an O vacancy with added H near the interface of amorphous HfO2 on amorphous Al2O3, 0.1 Å into the amorphous Al2O3 from interface 1
functional: HISS
remark: one site in one model; a metastable level in HSE06; the same calculation in HSE06 missed its lab check
defect level (0/-1) above E_V of a-HfO₂: 5.24 eV

oxygen-vacancy–chlorine complex near the interface of an amorphous HfO₂ film on amorphous SiO₂, 0.3 Å into the amorphous HfO2 from interface 1
functional: DFT (r2SCAN)
remark: one site in one model; the same calculation in HSE06 missed its lab check
defect level (+1/-1) above E_V of a-HfO₂: 3.07 eV